When an O atom (bonded to 2 In and 1 Zn; 3.88 Å from the defect) at interstitial H (charge -1; as a hydroxyl; nearest metals In at 2.5 Å, In at 2.5 Å, Zn at 2.5 Å, In at 2.6 Å and In at 2.7 Å) in amorphous In-Ga-Zn oxide (In:Ga:Zn = 5:1:3) is calculated with DFT (r2SCAN) (remark: not checked against measurements; a learned potential made the glass; it may ionize in a larger cell; metals trap two of the electrons, and in HSE06 such forms are almost never as stable as charge +1; includes a lasting rearrangement of the glass; without the cell's charged background, about 0.2 eV higher per unit of positive charge; with the core hole its sign may differ), the initial-state oxygen 1s core-electron binding energy minus its mean value in the film without defects is -0.34 eV and the O 1s binding energy shift in the initial-state approximation, relative to the same atom without the defect is -0.23 eV.
We ran DFT (r2SCAN) on an O atom (bonded to 3 Ga; 3.69 Å from the defect) at interstitial H (charge -1; as a hydroxyl; nearest metals Ga at 2.5 Å, Ga at 2.5 Å, Ga at 2.6 Å, Ga at 2.6 Å and Ga at 3.0 Å) in a-In-Ga-O (cation ratio In:Ga = 1:5) (remark: not checked against measurements; a learned potential made the glass; metals trap two of the electrons, and in HSE06 such forms are almost never as stable as charge +1; without the cell's charged background, about 0.2 eV higher per unit of positive charge; with the core hole its sign may differ) and found that its initial-state oxygen 1s core-electron binding energy minus its mean value in the film without defects is -0.32 eV and its O 1s binding energy shift in the initial-state approximation, relative to the same atom without the defect is 0.03 eV.
We ran DFT (r2SCAN) on an O atom (bonded to 2 In and 1 Ga; 3.80 Å from the defect) at interstitial H (charge +1; as a hydroxyl; nearest metals Ga at 2.3 Å, Ga at 2.4 Å, Zn at 2.5 Å, Zn at 2.6 Å and Ga at 3.1 Å) in amorphous multicomponent oxide with In, Ga and Zn cations in a mole ratio of 1:4:1 (remark: not checked against measurements; a learned potential made the glass; without the cell's charged background, about 0.2 eV higher per unit of positive charge; with the core hole its sign may differ) and found that its initial-state oxygen 1s core-electron binding energy minus its mean value in the film without defects is -0.10 eV and its O 1s binding energy shift in the initial-state approximation, relative to the same atom without the defect is 0.03 eV.
When an O atom (bonded to 2 Ga and 1 Zn; 2.88 Å from the defect) at an O vacancy holding two H (charge 0; as two H on metals; the missing O was bonded to 2 Ga and 1 Zn; nearest metals Ga at 1.7 Å, Ga at 1.9 Å, Zn at 2.0 Å, Zn at 3.0 Å and Ga at 3.1 Å) in a-Ga-Zn-O (cation ratio Ga:Zn = 2:1) is calculated with DFT (r2SCAN) (remark: not checked against measurements; a learned potential made the glass; with the core hole its sign may differ), the initial-state oxygen 1s core-electron binding energy minus its mean value in the film without defects is 0.12 eV and the O 1s binding energy shift in the initial-state approximation, relative to the same atom without the defect is 0.09 eV.
We ran DFT (r2SCAN) on an O atom (bonded to 1 In and 2 Ga; 3.10 Å from the defect) at an O vacancy (charge 0; the missing O was bonded to 1 In and 2 Ga; nearest metals Ga at 1.5 Å, In at 1.9 Å, Ga at 2.4 Å, Ga at 3.3 Å and Ga at 3.7 Å) in amorphous multicomponent oxide with In, Ga and Zn cations in a mole ratio of 2:3:1 (remark: not checked against measurements; a learned potential made the glass; with the core hole its sign may differ) and found that its initial-state oxygen 1s core-electron binding energy minus its mean value in the film without defects is -0.01 eV and its O 1s binding energy shift in the initial-state approximation, relative to the same atom without the defect is -0.03 eV.
When an O atom (bonded to 2 In and 2 Zn; 3.75 Å from the defect) at interstitial H (charge +1; as a hydroxyl; nearest metals Zn at 2.4 Å, Zn at 2.5 Å, Zn at 2.5 Å, In at 2.8 Å and Zn at 2.9 Å) in amorphous In-Zn oxide (In:Zn = 2:1) is calculated with DFT (r2SCAN) (remark: not checked against measurements; a learned potential made the glass; without the cell's charged background, about 0.2 eV higher per unit of positive charge; with the core hole its sign may differ), the initial-state oxygen 1s core-electron binding energy minus its mean value in the film without defects is 0.18 eV and the O 1s binding energy shift in the initial-state approximation, relative to the same atom without the defect is 0.34 eV.
When an O atom (bonded to 1 In, 2 Ga and 1 Zn; 3.01 Å from the defect) at interstitial H (charge -1; as H on metal; nearest metals Ga at 1.5 Å, Ga at 2.7 Å, Ga at 2.8 Å, Ga at 3.2 Å and Zn at 3.3 Å) in InGaZnO4 in a low-density amorphous state at 5.53 g/cm³ is calculated with DFT (r2SCAN) (remark: not checked against measurements; a learned potential made the glass; usually not the lowest form at this charge; includes a lasting rearrangement of the glass; without the cell's charged background, about 0.2 eV higher per unit of positive charge; with the core hole its sign may differ), the initial-state oxygen 1s core-electron binding energy minus its mean value in the film without defects is 0.62 eV and the O 1s binding energy shift in the initial-state approximation, relative to the same atom without the defect is -0.36 eV.
When an O atom (bonded to 3 In; 2.55 Å from the defect) at an O vacancy with one H 3.6 Å away (charge -1; as H on metal; the missing O was bonded to 3 In and 1 Ga; the metals nearest to the vacant site are Ga at 1.3 Å, In at 1.7 Å, In at 2.6 Å, In at 2.6 Å and In at 3.7 Å) in amorphous In-Ga oxide (In:Ga = 3:1) is calculated with DFT (r2SCAN) (remark: not checked against measurements; a learned potential made the glass; metals trap two of the electrons, and in HSE06 such forms are almost never as stable as charge +1; without the cell's charged background, about 0.2 eV higher per unit of positive charge; with the core hole its sign may differ), the initial-state oxygen 1s core-electron binding energy minus its mean value in the film without defects is 0.14 eV and the O 1s binding energy shift in the initial-state approximation, relative to the same atom without the defect is 0.25 eV.
We ran DFT (r2SCAN) on an O atom (bonded to 3 In and 1 Zn; 3.63 Å from the defect) at interstitial H (charge +1; as a hydroxyl; nearest metals Ga at 2.5 Å, In at 2.5 Å, Ga at 2.8 Å, Zn at 2.9 Å and In at 2.9 Å) in amorphous multicomponent oxide with In, Ga and Zn cations in a mole ratio of 2:1:3 (remark: not checked against measurements; a learned potential made the glass; without the cell's charged background, about 0.2 eV higher per unit of positive charge; with the core hole its sign may differ) and found that its initial-state oxygen 1s core-electron binding energy minus its mean value in the film without defects is -0.01 eV and its O 1s binding energy shift in the initial-state approximation, relative to the same atom without the defect is 0.04 eV.
When an O atom (bonded to 1 In and 2 Ga; 2.55 Å from the defect) at an O vacancy holding one H (charge -1; as H on metal; the missing O was bonded to 4 In; nearest metals In at 2.1 Å, In at 2.2 Å, In at 2.3 Å, In at 2.4 Å and Ga at 2.7 Å) in a-In-Ga-O (cation ratio In:Ga = 2:1) is calculated with DFT (r2SCAN) (remark: not checked against measurements; a learned potential made the glass; it may ionize in a larger cell; metals trap two of the electrons, and in HSE06 such forms are almost never as stable as charge +1; without the cell's charged background, about 0.2 eV higher per unit of positive charge; with the core hole its sign may differ), the initial-state oxygen 1s core-electron binding energy minus its mean value in the film without defects is 0.17 eV and the O 1s binding energy shift in the initial-state approximation, relative to the same atom without the defect is 0.04 eV.
We ran DFT (r2SCAN) on an O atom (bonded to 3 In and 1 Zn; 3.35 Å from the defect) at an O vacancy holding one H (charge -1; as H on metal; the missing O was bonded to 2 In and 2 Zn; nearest metals Zn at 1.9 Å, In at 1.9 Å, Zn at 2.1 Å, In at 2.4 Å and Zn at 2.7 Å) in a-In-Zn-O (cation ratio In:Zn = 1:3) (remark: not checked against measurements; a learned potential made the glass; it may ionize in a larger cell; metals trap two of the electrons, and in HSE06 such forms are almost never as stable as charge +1; without the cell's charged background, about 0.2 eV higher per unit of positive charge; with the core hole its sign may differ) and found that its initial-state oxygen 1s core-electron binding energy minus its mean value in the film without defects is -0.34 eV and its O 1s binding energy shift in the initial-state approximation, relative to the same atom without the defect is -0.19 eV.
We ran DFT (r2SCAN) on an O atom (bonded to 3 In and 1 Zn; 2.92 Å from the defect) at an O vacancy with one H 4.6 Å away (charge -1; as H on metal; the missing O was bonded to 3 In and 1 Zn; the metals nearest to the vacant site are In at 1.7 Å, In at 2.3 Å, In at 2.5 Å, In at 2.5 Å and Zn at 3.5 Å) in amorphous In-Zn oxide (In:Zn = 1:1) (remark: not checked against measurements; a learned potential made the glass; it may ionize in a larger cell; metals trap two of the electrons, and in HSE06 such forms are almost never as stable as charge +1; without the cell's charged background, about 0.2 eV higher per unit of positive charge; with the core hole its sign may differ) and found that its initial-state oxygen 1s core-electron binding energy minus its mean value in the film without defects is -0.07 eV and its O 1s binding energy shift in the initial-state approximation, relative to the same atom without the defect is -0.06 eV.
When an O atom (bonded to 1 In and 2 Ga; 2.87 Å from the defect) at an O vacancy holding one H (charge +1; as H on metal; the missing O was bonded to 2 Ga and 1 Zn; nearest metals Ga at 1.7 Å, Zn at 2.2 Å, Ga at 2.9 Å, Ga at 3.0 Å and Zn at 3.3 Å) in amorphous multicomponent oxide with In, Ga and Zn cations in a mole ratio of 1:2:1 is calculated with DFT (r2SCAN) (remark: not checked against measurements; a learned potential made the glass; includes a lasting rearrangement of the glass; without the cell's charged background, about 0.2 eV higher per unit of positive charge; with the core hole its sign may differ), the initial-state oxygen 1s core-electron binding energy minus its mean value in the film without defects is 0.38 eV and the O 1s binding energy shift in the initial-state approximation, relative to the same atom without the defect is 0.22 eV.
We ran DFT (r2SCAN) on an O atom (bonded to 3 In; to 3 In and 1 Ga without the defect; 2.58 Å from the defect) at an O vacancy (charge +2; the missing O was bonded to 4 In; nearest metals In at 2.2 Å, In at 2.6 Å, In at 2.7 Å, In at 3.1 Å and In at 3.6 Å) in amorphous In-Ga-Zn oxide (In:Ga:Zn = 3:1:1) (remark: not checked against measurements; a learned potential made the glass; without the cell's charged background, about 0.2 eV higher per unit of positive charge; with the core hole its sign may differ) and found that its initial-state oxygen 1s core-electron binding energy minus its mean value in the film without defects is -0.56 eV and its O 1s binding energy shift in the initial-state approximation, relative to the same atom without the defect is -0.62 eV.
When an O atom (bonded to 3 In; 2.88 Å from the defect) at interstitial H (charge +1; as a hydroxyl; nearest metals In at 2.5 Å, Zn at 2.5 Å, In at 2.6 Å, In at 2.8 Å and In at 3.0 Å) in amorphous In-Ga-Zn oxide (In:Ga:Zn = 4:1:1) is calculated with DFT (r2SCAN) (remark: not checked against measurements; a learned potential made the glass; without the cell's charged background, about 0.2 eV higher per unit of positive charge; with the core hole its sign may differ), the initial-state oxygen 1s core-electron binding energy minus its mean value in the film without defects is -0.14 eV and the O 1s binding energy shift in the initial-state approximation, relative to the same atom without the defect is 0.07 eV.
We ran DFT (r2SCAN) on an O atom (bonded to 1 Ga and 3 Zn; 2.95 Å from the defect) at interstitial H (charge +1; as a hydroxyl; nearest metals Zn at 2.3 Å, Zn at 2.3 Å, Zn at 2.5 Å, Zn at 2.6 Å and Zn at 2.6 Å) in a-Ga-Zn-O (cation ratio Ga:Zn = 1:5) (remark: not checked against measurements; a learned potential made the glass; without the cell's charged background, about 0.2 eV higher per unit of positive charge; with the core hole its sign may differ) and found that its initial-state oxygen 1s core-electron binding energy minus its mean value in the film without defects is 0.33 eV and its O 1s binding energy shift in the initial-state approximation, relative to the same atom without the defect is 0.30 eV.
We ran DFT (r2SCAN) on an O atom (bonded to 2 In and 1 Ga; 2.85 Å from the defect) at interstitial H (charge -1; as H on metal; nearest metals In at 1.8 Å, Ga at 2.3 Å, In at 2.9 Å, In at 2.9 Å and In at 3.7 Å) in amorphous multicomponent oxide with In, Ga and Zn cations in a mole ratio of 10:1:1 (remark: not checked against measurements; a learned potential made the glass; usually not the lowest form at this charge; without the cell's charged background, about 0.2 eV higher per unit of positive charge; with the core hole its sign may differ) and found that its initial-state oxygen 1s core-electron binding energy minus its mean value in the film without defects is -0.10 eV and its O 1s binding energy shift in the initial-state approximation, relative to the same atom without the defect is -0.02 eV.
When an O atom (bonded to 1 In and 2 Ga; 2.97 Å from the defect) at an O vacancy holding one H (charge -1; as H on metal; the missing O was bonded to 2 In and 1 Ga; nearest metals In at 1.6 Å, Ga at 1.8 Å, In at 2.5 Å, Ga at 3.1 Å and Ga at 3.3 Å) in amorphous In-Ga oxide (In:Ga = 1:2) is calculated with DFT (r2SCAN) (remark: not checked against measurements; a learned potential made the glass; metals trap two of the electrons, and in HSE06 such forms are almost never as stable as charge +1; without the cell's charged background, about 0.2 eV higher per unit of positive charge; with the core hole its sign may differ), the initial-state oxygen 1s core-electron binding energy minus its mean value in the film without defects is 0.17 eV and the O 1s binding energy shift in the initial-state approximation, relative to the same atom without the defect is -0.14 eV.
When an O atom (bonded to 2 In and 2 Zn; 3.59 Å from the defect) at an O vacancy holding one H (charge +1; as H on metal; the missing O was bonded to 1 In and 3 Zn; nearest metals In at 2.0 Å, Zn at 2.1 Å, Zn at 2.3 Å, Zn at 3.1 Å and Zn at 3.2 Å) in a-In-Zn-O (cation ratio In:Zn = 1:5) is calculated with DFT (r2SCAN) (remark: not checked against measurements; a learned potential made the glass; without the cell's charged background, about 0.2 eV higher per unit of positive charge; with the core hole its sign may differ), the initial-state oxygen 1s core-electron binding energy minus its mean value in the film without defects is -0.08 eV and the O 1s binding energy shift in the initial-state approximation, relative to the same atom without the defect is -0.10 eV.
We ran DFT (r2SCAN) on an O atom (bonded to 1 Ga and 2 Zn; to 1 Ga and 3 Zn without the defect; 3.01 Å from the defect) at an O vacancy (charge +2; the missing O was bonded to 1 Ga and 3 Zn; nearest metals Zn at 2.5 Å, Zn at 2.7 Å, Zn at 2.8 Å, Zn at 2.9 Å and Ga at 3.0 Å) in a-Ga-Zn-O (cation ratio Ga:Zn = 1:2) (remark: not checked against measurements; a learned potential made the glass; includes a lasting rearrangement of the glass; without the cell's charged background, about 0.2 eV higher per unit of positive charge; with the core hole its sign may differ) and found that its initial-state oxygen 1s core-electron binding energy minus its mean value in the film without defects is -0.37 eV and its O 1s binding energy shift in the initial-state approximation, relative to the same atom without the defect is -0.37 eV.
When an O atom (bonded to 3 In and 1 Zn; 3.68 Å from the defect) at interstitial H (charge -1; as H on metal; nearest metals Zn at 1.7 Å, Zn at 2.0 Å, In at 2.0 Å, In at 2.8 Å and Zn at 3.3 Å) in a-In-Zn-O (cation ratio In:Zn = 1:2) is calculated with DFT (r2SCAN) (remark: not checked against measurements; a learned potential made the glass; it may ionize in a larger cell; usually not the lowest form at this charge; without the cell's charged background, about 0.2 eV higher per unit of positive charge; with the core hole its sign may differ), the initial-state oxygen 1s core-electron binding energy minus its mean value in the film without defects is -0.47 eV and the O 1s binding energy shift in the initial-state approximation, relative to the same atom without the defect is -0.10 eV.
When an O atom (bonded to 3 In and 2 Zn; 3.43 Å from the defect) at interstitial H (charge +1; as a hydroxyl; nearest metals Ga at 2.4 Å, Zn at 2.7 Å, In at 2.7 Å, Ga at 2.8 Å and In at 3.2 Å) in amorphous In-Ga-Zn oxide (In:Ga:Zn = 3:2:1) is calculated with DFT (r2SCAN) (remark: not checked against measurements; a learned potential made the glass; without the cell's charged background, about 0.2 eV higher per unit of positive charge; with the core hole its sign may differ), the initial-state oxygen 1s core-electron binding energy minus its mean value in the film without defects is -0.43 eV and the O 1s binding energy shift in the initial-state approximation, relative to the same atom without the defect is 0.00 eV.
We ran DFT (r2SCAN) on an O atom (neighbours Zn at 1.96 Å (which has 4 O), Ga at 2.04 Å (5 O), In at 2.11 Å (6 O), Zn at 2.24 Å (5 O); 3.94 Å from the defect) at an O vacancy holding two H (charge 0; as two H on metals; the missing O was bonded to 2 In and 1 Zn; nearest metals Zn at 2.0 Å, In at 2.1 Å, Zn at 2.9 Å, In at 3.1 Å and Zn at 3.4 Å) in amorphous multicomponent oxide with In, Ga and Zn cations in a mole ratio of 2:1:2 (remark: not checked against measurements; a learned potential made the glass; includes a lasting rearrangement of the glass; with the core hole its sign may differ) and found that its initial-state oxygen 1s core-electron binding energy minus its mean value in the film without defects is -0.24 eV and its O 1s binding energy shift in the initial-state approximation, relative to the same atom without the defect is 0.53 eV.
When an O atom (bonded to 3 Ga; 3.15 Å from the defect) at an O vacancy holding one H (charge +1; as H on metal; the missing O was bonded to 3 Ga; nearest metals Ga at 1.9 Å, Ga at 2.2 Å, Ga at 2.6 Å, Ga at 2.7 Å and Ga at 2.9 Å) in amorphous Ga2O3 is calculated with DFT (r2SCAN) (remark: not checked against measurements; a learned potential made the glass; without the cell's charged background, about 0.2 eV higher per unit of positive charge; with the core hole its sign may differ), the initial-state oxygen 1s core-electron binding energy minus its mean value in the film without defects is -0.21 eV and the O 1s binding energy shift in the initial-state approximation, relative to the same atom without the defect is -0.05 eV.